{"compound": "Hf2CrAl3", "space_group": "P6_3/mmc", "method": "DFT-r2SCAN", "abs. cross section per particle volume (small sphere in water, 400–700 nm) [μm²/μm³]": 13, "abs. cross section per particle volume (small sphere in water, 700–1350 nm) [μm²/μm³]": 4.1}
{"compound": "ordered MgHf0.5Zr4.5", "space_group": "P4/mmm", "method": "DFT-r2SCAN", "abs. cross section per particle volume (small sphere in water, 400–700 nm) [μm²/μm³]": 15, "abs. cross section per particle volume (small sphere in water, 700–1350 nm) [μm²/μm³]": 4.0}
{"compound": "La5Sn3N", "space_group": "P6_3/mcm", "method": "DFT-r2SCAN", "abs. cross section per particle volume (small sphere in water, 400–700 nm) [μm²/μm³]": 16, "abs. cross section per particle volume (small sphere in water, 700–1350 nm) [μm²/μm³]": 5.7}
{"compound": "TiSnSe2", "space_group": "P6_3/mmc", "method": "DFT-r2SCAN", "abs. cross section per particle volume (small sphere in water, 400–700 nm) [μm²/μm³]": 21, "abs. cross section per particle volume (small sphere in water, 700–1350 nm) [μm²/μm³]": 7.0}